DFT results

Within DFT (LDA), a neutral vacant nitrogen site (next to 1 Al and 3 Ga) in Ga4Al3N3P4 (space group Cm, monoclinic) (relative to the pure elements, supercell of 42 atoms) (remark: doubtful: it includes the strain energy of another functional's geometry) is found to have a formation energy of 3.07 eV.